First-principles data

Compound & Space group & Case & Method & Result \\
\hline
tetragonal PbPt$_{4}$Ir$_{5}$ & P4/mmm, tetragonal & - & PBE & V/N 15.8 Å^3/atom \\
rhombohedral GaCo$_{5}$Fe$_{4}$ & R$\bar{3}$m, rhombohedral & - & r²SCAN & highest magnetic moment on any atom 3.07 μ_B; magnetization 2.03 T; magnitude of the spin polarisation P at the Fermi energy 79 %; magnetic energy difference ΔE = E$_{other}$ − E$_{FM}$ (lowest-energy other order) 61 meV per magnetic atom \\
CsAgNiF6 & Imma & - & r2SCAN+U & highest magnetic moment on any atom 1.54 μ_B; magnetization 0.00 T; magnitude of the spin polarisation P at the Fermi energy 100 % \\
hexagonal Na$_{2}$O$_{2}$ (sodium peroxide) & P$\bar{6}$2m, hexagonal & metal: Na, role: anode & r²SCAN & average discharge voltage to a 0.05 V cutoff vs. Na metal 1.68 V; Na storage capacity down to 0.05 V 687 mAh/g; volume expansion on discharge to 0.05 V vs. Na metal 71 % \\
trigonal PtIrNaP$_{2}$ & P3$_{1}$21, trigonal & - & PBE & density 8.45 g cm⁻³; signed distance to the hull of all other phases (positive above) 28 meV/atom; E$_{coh}$ per atom 4.73 eV atom⁻¹; density of states at the Fermi energy 0.06 per eV per atom \\
orthorhombic Ga$_{2}$PbO$_{4}$ & Ama2, orthorhombic & - & r2SCAN+rVV10 & incompressibility 76 GPa \\
orthorhombic RuNaO$_{3}$ & Pnma, orthorhombic & - & r2SCAN with spin-orbit coupling & canting angle of the magnetic moments 0.25 °; weak ferromagnetic moment per magnetic atom 0.005 μ_B \\
cubic CoTi$_{3}$ & Pm$\bar{3}$n, cubic & - & PBE & density 5.65 g cm⁻³; signed distance to the hull of all other phases (positive above) 78 meV/atom; E$_{coh}$ per atom 5.36 eV atom⁻¹; density of states at the Fermi energy 1.65 per eV per atom \\